Formula; Symmetry; System; Functional; Remark; Result
triclinic Cu3AgF7; P-1, #2; -; DFT (r2SCAN); -; "mean phonon frequency (Ag) 88 cm-1; mean phonon frequency (Cu) 195 cm-1; mean phonon frequency (F) 283 cm-1"
CrVS3; P21/m; at 300 K; DFT (r2SCAN); -; "frequency below which heat is carried in 100 nm grains (50%) 93 cm-1; frequency below which heat is carried in 100 nm grains (90%) 198 cm-1"
CaGa2Se2S2; Cccm; at 300 K; DFT (r2SCAN); -; "lattice thermal conductivity 1.5 W/(m K); isotopically pure lattice thermal conductivity 1.5 W/(m K); lattice thermal conductivity in 100 nm grains 1.3 W/(m K); lattice thermal diffusivity 0.93 mm²/s; isochoric heat capacity 1.60 MJ/(m³ K); heat capacity weighted anharmonic linewidth percent of frequency 3.6"
MnSc2VO6; P1; at 300 K; r2SCAN+U; -; "median free path (heat carriers) 49 nm; median speed (heat carriers) 4.0 km/s; median lifetime (heat carriers) 10 ps"
rhombohedral ordered Mg0.5Hg0.5Se0.5S0.5; R3m, #160; valence-band holes; r2SCAN with spin–orbit coupling; The undoped crystal's own electrons and holes change the coefficient by 10 μV/K or more up to 10¹⁸ per cm³ at 900 K, and the second set's often at heavier doping and lower temperature too. Those values hang on the gap, and on giving electrons and holes the same relaxation time. r2SCAN usually makes a gap too narrow. HSE06 gives these bands a gap of 1.12 eV; highest power factor over relaxation time (with a coefficient of at least 100 microvolt per K, 300 K) 5.7 ×10¹⁰ W/(m K² s)
Cd8Te7Se; F-43m; Se 3d core level, reference: 2H-NbSe2, in space group 194; DFT (r2SCAN); -; "binding energy from the valence band top 53.49 eV; binding energy shift 0.39 eV; initial state part of the shift -0.12 eV; screening part of the shift 0.51 eV"
Nb2Ru3Ge2; R3m; -; DFT (r2SCAN); signs depend on the cell's orientation; "piezoelectric stress coefficient (e15) -0.14 C/m²; piezoelectric stress coefficient (e22) 0.51 C/m²; piezoelectric stress coefficient (e31) 0.01 C/m²; piezoelectric stress coefficient (e33) 0.37 C/m²"
tetragonal MoCu2Se4; P-42m, #111; -; r2SCAN+rVV10; -; "highest phonon frequency 345 cm-1; highest longitudinal phonon frequency at gamma 345 cm-1; mean phonon frequency 168 cm-1; Debye temperature of the mean phonon frequency 322 K; widest phonon gap 63 cm-1; zero point energy 31.2 meV/atom"
monoclinic Ga2Ca3N4; C2/c, #15; mobile electrons; r2SCAN with spin–orbit coupling; -; "highest power factor over relaxation time (with a coefficient of at least 100 microvolt per K, 300 K) 2.1 ×10¹⁰ W/(m K² s); highest power factor over relaxation time (with a coefficient of at least 100 microvolt per K, 600 K) 6.1 ×10¹⁰ W/(m K² s); highest power factor over relaxation time (with a coefficient of at least 100 microvolt per K, 900 K) 23 ×10¹⁰ W/(m K² s)"
monoclinic CdSbP; C2, #5; mobile electrons; HSE06 with spin–orbit coupling; -; "Seebeck coefficient at 900 K (doping 1e+18 per cm³) -276 μV/K; Seebeck coefficient at 900 K (doping 1e+19 per cm³) -324 μV/K; Seebeck coefficient at 900 K (doping 1e+20 per cm³) -158 μV/K"
hexagonal CsHgNO3Cl2; P63/mmc, #194; -; DFT (r2SCAN); without LO-TO splitting; highest zone-center phonon 1350 cm⁻¹
AgNO3; Pbca; electrons; r2SCAN with spin–orbit coupling; -; "Seebeck coefficient at 600 K (doping 1e+18 per cm³) -655 μV/K; Seebeck coefficient at 600 K (doping 1e+19 per cm³) -458 μV/K; Seebeck coefficient at 600 K (doping 1e+20 per cm³) -266 μV/K; Seebeck coefficient at 600 K (doping 1e+21 per cm³) -113 μV/K"
monoclinic C7H6N2S; P21/m, #11; -; r2SCAN+rVV10; -; isochoric specific heat at 298 K 0.969 J/(g K)
Sr2MgP2; Cmc21; at 600 K; r2SCAN+rVV10; -; "median free path (heat carriers) 22 nm; median speed (heat carriers) 2.7 km/s; median lifetime (heat carriers) 7.9 ps"
rhombohedral MoGd6O12; R-3, #148; at 300 kelvin; DFT (r2SCAN); -; "frequency below which heat is carried in 100 nm grains (50%) 58 cm-1; frequency below which heat is carried in 100 nm grains (90%) 210 cm-1"
rhombohedral tetratin triphosphide; R-3m, #166; -; DFT (r2SCAN); -; "plasma energy (a) 5.2 eV; plasma energy (c) 3.6 eV"